Calculated properties

According to DFT-LDA, perovskite SrTiO3 with 2 interstitial H and 1 Sr vacancy in 4 formula units (lowest arrangement found, stress-free, space group Cm, pseudocubic axes a ≤ b ≤ c) (remark: not checked against measurements; omits the quantum motion that keeps real SrTiO3 non-polar; includes local shifts around the defects) has a mean polar displacement of Ti along a of 0.008 Å, a mean polar displacement of Ti along b of 0.144 Å and a mean polar displacement of Ti along c of 0.000 Å.
According to r2SCAN+rVV10, a (111) superlattice of perovskite SrTiO3 and CaTiO3 (1 and 3 cation planes in turn, stress-free, space group P21, pseudocubic axes a ≤ b ≤ c) (remark: not checked against measurements; functionals disagree on how polar it is; omits the quantum motion that keeps real SrTiO3 non-polar) has a mean polar displacement of Ti along a of 0.000 Å, a mean polar displacement of Ti along b of 0.028 Å and a mean polar displacement of Ti along c of 0.028 Å.
According to DFT-LDA, rutile TiO$_2$ with 1 Mg_Ti and 1 V_O per 8-f.u. cell (lowest arrangement found, (101) film clamped to the lattice of IrO2, space group P1, the ideal rutile cell's axes) (remark: not checked against measurements; for one orientation of the dopants; undoped rutile TiO2 comes out much too soft; includes local shifts around the defects) has a mean polar displacement of Ti along a of 0.002 Å, a mean polar displacement of Ti along b of 0.005 Å and a mean polar displacement of Ti along c of 0.091 Å.
According to r2SCAN+rVV10, rutile TiO2 with 1 Si for Ti in 8 formula units ((110) film clamped to the lattice of MoO2, space group Cm, the ideal rutile cell's axes a ≤ b) (remark: not checked against measurements; for one orientation of the dopants; undoped rutile TiO2 comes out much too soft; includes local shifts around the defects) has a mean polar displacement of Ti along a of 0.024 Å, a mean polar displacement of Ti along b of 0.024 Å and a mean polar displacement of Ti along c of 0.006 Å.
At the DFT-LDA level, the perovskite phase of BaTiO$_3$ ((111) film at 0% biaxial strain, space group R3m, pseudocubic axes a ≤ b ≤ c) (remark: not checked against measurements; functionals give different space groups) shows a mean polar displacement of Ti along a of 0.071 Å, a mean polar displacement of Ti along b of 0.079 Å and a mean polar displacement of Ti along c of 0.079 Å.
According to r2SCAN+rVV10, perovskite SrTiO3 with 4 Ca for Sr in 8 formula units (one quasi-random cell, (001) film at -2% biaxial strain, space group P42mc, pseudocubic axes a ≤ b) (remark: not checked against measurements; the perovskite cell's tilts and polarity may come from its cation order; for one orientation of the dopants; omits the quantum motion that keeps real SrTiO3 non-polar; includes local shifts around the defects) has a mean polar displacement of Ti along a of 0.000 Å, a mean polar displacement of Ti along b of 0.000 Å and a mean polar displacement of Ti along c of 0.219 Å.
According to DFT (PBEsol), rutile TiO$_2$ with 2 Al_Ti and 1 V_O per 8-f.u. cell (lowest arrangement found, (100) film at -1% biaxial strain, space group P1, the ideal rutile cell's axes) (remark: not checked against measurements; undoped rutile TiO2 comes out much too soft; includes local shifts around the defects) has a mean polar displacement of Ti along a of 0.042 Å, a mean polar displacement of Ti along b of 0.039 Å, a mean polar displacement of Ti along c of 0.040 Å and an ionic polarization from formal charges of 12.9 μC/cm².
According to r2SCAN+rVV10, perovskite-phase SrTiO$_3$ with Ba occupying 3 of the Sr sites in 4 formula units (lowest arrangement found, (110) film at +2% biaxial strain, space group Pm, pseudocubic axes a ≤ b) (remark: not checked against measurements; for one orientation of the dopants; omits the quantum motion that keeps real SrTiO3 non-polar; includes local shifts around the defects) has a mean polar displacement of Ti along a of 0.111 Å, a mean polar displacement of Ti along b of 0.111 Å and a mean polar displacement of Ti along c of 0.147 Å.
At the DFT-LDA level, rutile TiO$_2$ with 2 Bi_Ti and 1 V_O per 12-f.u. cell (lowest arrangement found, stress-free, space group P1, the ideal rutile cell's axes a ≤ b) (remark: not checked against measurements; the rutile cell is partly reconstructed; the rutile cell can't hold a distortion that may lower it; functionals disagree on whether it's polar; undoped rutile TiO2 comes out much too soft; includes local shifts around the defects) shows a mean polar displacement of Ti along a of 0.062 Å, a mean polar displacement of Ti along b of 0.075 Å and a mean polar displacement of Ti along c of 0.042 Å.
At the r2SCAN+rVV10 level, the 4-formula-unit perovskite SrTiO$_3$ cell containing 1 In and 1 Nb in place of Ti atoms (lowest arrangement found, stress-free, space group P1, pseudocubic axes a ≤ b ≤ c) (remark: not checked against measurements; functionals disagree on how polar it is; omits the quantum motion that keeps real SrTiO3 non-polar; includes local shifts around the defects) shows a mean polar displacement of Ti along a of 0.076 Å, a mean polar displacement of Ti along b of 0.077 Å and a mean polar displacement of Ti along c of 0.023 Å.
At the r2SCAN+rVV10 level, anatase TiO2 with 1 Zr for Ti in 8 formula units ((101) film at +2% biaxial strain, space group P1, the ideal anatase cell's axes) (remark: not checked against measurements; includes local shifts around the defects) shows a mean polar displacement of Ti along a of 0.005 Å, a mean polar displacement of Ti along b of 0.011 Å and a mean polar displacement of Ti along c of 0.003 Å.
According to DFT (PBEsol), TiO$_2$:Be (anatase, 1 Be_Ti and 1 Be_int in 8 formula units) (lowest arrangement found, stress-free, space group P1, the ideal anatase cell's axes a ≤ b) (remark: not checked against measurements; includes local shifts around the defects) has a mean polar displacement of Ti along a of 0.015 Å, a mean polar displacement of Ti along b of 0.018 Å and a mean polar displacement of Ti along c of 0.030 Å.
According to DFT (PBEsol), the Ruddlesden–Popper (RP) compound Sr$_5$Ti$_4$O$_{13}$ (stress-free, space group Ccc2, the ideal Ruddlesden-Popper cell's axes a ≤ b) (remark: not checked against measurements; functionals disagree on whether it's polar) has a mean polar displacement of Ti along a of 0.014 Å, a mean polar displacement of Ti along b of 0.014 Å and a mean polar displacement of Ti along c of 0.000 Å.
At the DFT-LDA level, rutile TiO2 with 1 Al for Ti and 1 F for O in 8 formula units (lowest arrangement found, (001) film at -2% biaxial strain, space group Cm, the ideal rutile cell's axes a ≤ b) (remark: not checked against measurements; undoped rutile TiO2 comes out much too soft; includes local shifts around the defects) shows a mean polar displacement of Ti along a of 0.005 Å, a mean polar displacement of Ti along b of 0.005 Å, a mean polar displacement of Ti along c of 0.047 Å and an ionic polarization from formal charges of 8.1 μC/cm².
According to DFT (PBEsol), rutile-phase TiO$_2$ containing 2 Sb in place of Ti and 2 N in place of O per 8 formula units (lowest arrangement found, stress-free, space group Cm, the ideal rutile cell's axes a ≤ b) (remark: not checked against measurements; functionals disagree on whether it's polar; undoped rutile TiO2 comes out much too soft; includes local shifts around the defects) has a mean polar displacement of Ti along a of 0.029 Å, a mean polar displacement of Ti along b of 0.029 Å and a mean polar displacement of Ti along c of 0.042 Å.
At the DFT-LDA level, perovskite-type SrTiO$_3$ in which magnesium replaces 1 of the titanium atoms and lanthanum replaces 2 of the strontium atoms in 4 formula units (lowest arrangement found, stress-free, space group P1, pseudocubic axes a ≤ b ≤ c) (remark: not checked against measurements; omits the quantum motion that keeps real SrTiO3 non-polar; includes local shifts around the defects) shows a mean polar displacement of Ti along a of 0.019 Å, a mean polar displacement of Ti along b of 0.041 Å and a mean polar displacement of Ti along c of 0.000 Å.
At the DFT (PBEsol) level, perovskite-type SrTiO$_3$ in which lanthanum replaces 1 of the strontium atoms and aluminum replaces 1 of the titanium atoms in 4 formula units (lowest arrangement found, (110) film clamped to the lattice of SrRuO3, space group P1, pseudocubic axes a ≤ b) (remark: not checked against measurements; functionals disagree on how polar it is; for one orientation of the dopants; omits the quantum motion that keeps real SrTiO3 non-polar; includes local shifts around the defects) shows a mean polar displacement of Ti along a of 0.004 Å, a mean polar displacement of Ti along b of 0.035 Å and a mean polar displacement of Ti along c of 0.005 Å.
According to DFT-LDA, perovskite-phase CaTiO$_3$ with Sn occupying 5 of the Ti sites in 8 formula units (one quasi-random cell, stress-free, space group P1, pseudocubic axes a ≤ b ≤ c) (remark: not checked against measurements; includes local shifts around the defects) has a mean polar displacement of Ti along a of 0.045 Å, a mean polar displacement of Ti along b of 0.001 Å and a mean polar displacement of Ti along c of 0.053 Å.
According to DFT (PBEsol), a SrTiO$_3$–CaTiO$_3$ perovskite superlattice with (111) orientation (1 and 1 cation planes in turn, stress-free, space group Pmn21, pseudocubic axes a ≤ b ≤ c) (remark: not checked against measurements; omits the quantum motion that keeps real SrTiO3 non-polar) has a mean polar displacement of Ti along a of 0.000 Å, a mean polar displacement of Ti along b of 0.045 Å and a mean polar displacement of Ti along c of 0.045 Å.
At the r2SCAN+rVV10 level, TiO$_2$:Ga (anatase, 3 Ga_Ti and 1 Ga_int in 16 formula units) (lowest arrangement found, stress-free, space group P1, the ideal anatase cell's axes a ≤ b) (remark: not checked against measurements; includes local shifts around the defects) shows a mean polar displacement of Ti along a of 0.005 Å, a mean polar displacement of Ti along b of 0.010 Å and a mean polar displacement of Ti along c of 0.016 Å.
According to DFT-LDA, perovskite-phase SrTiO$_3$ with Hf occupying 1 of the Ti sites in 4 formula units ((001) film clamped to the lattice of SrMoO3, space group P1, pseudocubic axes a ≤ b) (remark: not checked against measurements; for one orientation of the dopants; omits the quantum motion that keeps real SrTiO3 non-polar; includes local shifts around the defects) has a mean polar displacement of Ti along a of 0.058 Å, a mean polar displacement of Ti along b of 0.054 Å and a mean polar displacement of Ti along c of 0.064 Å.
According to DFT (PBEsol), anatase TiO2 with 1 Be for Ti and 2 Sb for Ti in 8 formula units (lowest arrangement found, stress-free, space group P1, the ideal anatase cell's axes a ≤ b) (remark: not checked against measurements; includes local shifts around the defects) has a mean polar displacement of Ti along a of 0.021 Å, a mean polar displacement of Ti along b of 0.002 Å, a mean polar displacement of Ti along c of 0.046 Å and an ionic polarization from formal charges of 15.3 μC/cm².
At the r2SCAN+rVV10 level, a rutile (100) TiO$_2$/SnO$_2$ SL (3 and 1 cation planes in turn, stress-free, space group P2, the ideal rutile cell's axes) (remark: not checked against measurements; functionals disagree on whether it's polar; undoped rutile TiO2 comes out much too soft) shows a mean polar displacement of Ti along a of 0.000 Å, a mean polar displacement of Ti along b of 0.000 Å and a mean polar displacement of Ti along c of 0.049 Å.
According to DFT (PBEsol), anatase TiO$_2$ co-doped with 1 La and 1 Sb on Ti sites per 8 formula units (lowest arrangement found, stress-free, space group P1, the ideal anatase cell's axes a ≤ b) (remark: not checked against measurements; includes local shifts around the defects) has a mean polar displacement of Ti along a of 0.035 Å, a mean polar displacement of Ti along b of 0.003 Å and a mean polar displacement of Ti along c of 0.047 Å.